First-principles data

| crystal | symmetry | method | volume [A^3/atom] |
|---|---|---|---|
| V4Mn3NdO12 | Im-3, cubic | r2SCAN | 10.3 |
| Rh31Li | Pm-3m, cubic | r2SCAN | 13.7 |
| VAl2O5 | Cmcm, orthorhombic | r2SCAN | 10.0 |
| ZnInAsSe | R3m | HSE06+D3 | 25.0 |